1. single Mo adatom on the Ru(0001) surface whose outermost layer is one-quarter Mn: transition-state theory on RPBE with PBEsol's prefactor (remark: not checked against measurements; the added element's arrangement is assumed) surface-diffusion hop rate per path, lowest-barrier direction, 25 °C 0.00028 s⁻¹, surface-diffusion hop rate per path, lowest-barrier direction, 100 °C 0.49 s⁻¹, surface-diffusion hop rate per path, lowest-barrier direction, 250 °C 2400 s⁻¹, surface-diffusion hop rate per path, lowest-barrier direction, 400 °C 270000 s⁻¹
2. H$_2$S on beta-Si$_3$N$_4$ (0001) having 6.0 NH$_2$/nm² plus 6.0 NH/nm², not dissociated, surface concentration 0.67E14 cm-2: r2SCAN+rVV10 shortest H···N hydrogen-bond distance (adsorbate S-H donor) 2.17 angstrom, largest change in S-H bond length on adsorption 0.013 angstrom